compound & symmetry & theory & calculated band gap [eV] \\
\hline
NH$_4$VO(PO$_4$)·H$_2$O & P2$_1$, #4 & hybrid DFT (HSE06) & 3.99 \\
SnMnBr$_4$ & C2/m, #12 & hybrid DFT (HSE06) & 3.04 \\